First-principles data

| Crystal | Space group | Theory | Remark | Enthalpy of formation [eV atom⁻¹] |
|---|---|---|---|---|
| LaCoAl4Ge2 | R-3m | DFT (LDA) | doubtful: it includes the strain energy of another functional's geometry | -0.48 |
| Sc2Te | P-3m1 | MS-PBEl | - | -0.64 |
| cubic Sr6GeO8 | Fm-3m, no. 225 | vdW-DF | doubtful: it includes the strain energy of another functional's geometry | -2.86 |
| rhombohedral Ni3Co | R-3m, no. 166 | DFT-r2SCAN | - | 0.00 |
| trigonal WNbS3Se | P3m1, no. 156 | r²SCAN+rVV10 | doubtful: it includes the strain energy of another functional's geometry | -0.99 |
| rhombohedral BiMg2S | R-3m, no. 166 | DFT-r2SCAN | - | -0.87 |
| rhombohedral SnZnAsSb | R3m, no. 160 | DFT-HSE06 | doubtful: it includes the strain energy of another functional's geometry | -0.16 |
| tetragonal InCsS2 | I-4m2, no. 119 | DFT (LDA) | - | -1.05 |
| chalcopyrite BeGeN2 | - | DFT-PBEsol | - | -0.77 |
| tetragonal ZnPd5As | P4/mmm, no. 123 | DFT-HSE06 | - | -0.59 |
| SrPd4Ag | F-43m | PET-OMAD-S (machine-learned potential) | - | -0.29 |
| rhombohedral Hf2OSe | R3m, no. 160 | optB88-vdW | - | -1.66 |
| monoclinic PbSnGe7Si | Cm, no. 8 | DFT-PBEsol | - | 0.11 |
| monoclinic CsBr2 | C2/m, no. 12 | PET-MAD-S 1.6 (machine-learned potential) | - | -1.54 |
| CaMg2Se3 | Immm | DFT-r2SCAN | - | -1.71 |
| monoclinic CdSnGeZnO4 | Pm, no. 6 | DFT-r2SCAN | - | -1.27 |
| orthorhombic Hf3Se | Cmcm, no. 63 | r²SCAN+rVV10 | - | -0.67 |
| rhombohedral Zn5SSe4 | R3m, no. 160 | DFT-HSE06 | doubtful: it includes the strain energy of another functional's geometry | -0.89 |
| rhombohedral GaGeSb2 | R-3m, no. 166 | DFT-PBEsol | - | 0.06 |
| trigonal Zn5Hg3S8 | P3m1, no. 156 | PBEsol+D3 | doubtful: it includes the strain energy of another functional's geometry | -0.61 |
| tetragonal InBN2 | I-42d, no. 122 | DFT (LDA) | doubtful: it includes the strain energy of another functional's geometry | -0.78 |
| trigonal CSi3 | P3m1, no. 156 | DFT (LDA) | doubtful: it includes the strain energy of another functional's geometry | 0.30 |
| KTlInTaSe4 | I222 | N12 | - | -0.64 |
| tetragonal PdPtRhTa | I-4m2, no. 119 | DFT-r2SCAN | - | -0.63 |